Calculated properties

## GaAlN2 in P4/mmm, -3% uniaxial strain along [001]
DFT (PBE) results
average volume per atom: 9 Å³ per atom

## tetragonal Ga₂BC₂ in I4/mmm
DFT (PBE) results
average volume per atom: 11 Å³ per atom

## tetragonal GeSi₂ in I4̄m2, -0.5% biaxial strain in the (001) plane
MACE-MPA-0 (machine-learned potential) results
energy relative to the unstrained structure: 0.403 meV per atom
mean in-plane stress σ_∥ (positive = tensile): -0.603 GPa

## monoclinic HfGe₂SiO₈ in C2
DFT (PBE) results
remark: doubtful
orientationally averaged effective hole mass (harmonic average): 4.149 m₀